## InZr3N [P4/mbm, No. 127]
r2SCAN results
mean Bader basin volume (Zr): 16.7 Å³
mean Bader basin volume (In): 29.0 Å³
mean Bader basin volume (N): 12.6 Å³

## N2TeS2 [C2/m, No. 12]
r2SCAN+rVV10 results
mean Bader basin volume (N): 18.9 Å³
mean Bader basin volume (Te): 19.5 Å³
mean Bader basin volume (S): 29.5 Å³

## Ag5Te4 [I4/m, No. 87]
r2SCAN results
mean Bader basin volume (Ag): 18.5 Å³
mean Bader basin volume (Te): 32.4 Å³

## Ir2Si [Pnma]
r2SCAN results
mean Bader basin volume (Ir): 16.5 Å³
mean Bader basin volume (Si): 7.4 Å³

## Zn5AuRh4 [P4/mmm, No. 123]
r2SCAN results
mean Bader basin volume (Rh): 16.3 Å³
mean Bader basin volume (Au): 19.1 Å³
mean Bader basin volume (Zn): 10.6 Å³

## HgCeI6 [P-31m, No. 162]
r2SCAN+rVV10 results
mean Bader basin volume (Ce): 20.0 Å³
mean Bader basin volume (Hg): 22.5 Å³
mean Bader basin volume (I): 47.5 Å³

## CoNi [Cm]
r2SCAN results
mean Bader basin volume (Co): 10.5 Å³
mean Bader basin volume (Ni): 10.7 Å³

## FeLaGe3 [I4mm, No. 107]
r2SCAN results
mean Bader basin volume (La): 21.4 Å³
mean Bader basin volume (Fe): 14.0 Å³
mean Bader basin volume (Ge): 20.2 Å³